Calculated properties

r2SCAN+rVV10 predicts that monoclinic (P21/c) ZrO2 with Y on 6.25% of the cation sites and Cl on 3.12% of the anion sites (stress-free, one quasi-random Zr30Y2O62Cl2 cell) has a tr(ε^S)/3 (static, relative) of 20.2, a lowest principal static dielectric constant at constant strain of 17.0, a middle principal static relative permittivity at fixed strain of 21.3 and a largest principal static dielectric constant at fixed strain of 22.4.
binary-encounter-Bethe (BEB) theory on G0W0 levels//ωB97X-D3(BJ) gives gaseous InF3(py) (name: trifluoro(pyridine)indium) (remark: this method missed its lab check) a peak electron-impact total ionization cross section (TICS) of 19.5 Å².